{"formula": "MgCd2Zn2O5", "sg": "R3m", "case": "+1% biaxial strain in the (10-10) plane", "xc": "DFT-HSE06", "theoretical min. direct gap [eV]": 1.744, "ΔE vs. the undeformed cell [meV/atom]": 1.468, "average in-plane stress (tensile positive) [GPa]": 1.754}
{"formula": "ScInNa2SeS3", "sg": "Pm, monoclinic", "xc": "DFT-HSE06", "theoretical min. direct gap [eV]": 2.296}
{"formula": "AlGaBaTe4", "sg": "P4/nbm, tetragonal", "xc": "DD-r2SCANH+SOC", "theoretical min. direct gap [eV]": 1.883}
{"formula": "Li2O", "sg": "P42/mnm, tetragonal", "case": "+0.75% uniaxial strain along [100]", "xc": "HSE12s", "theoretical min. direct gap [eV]": 5.489}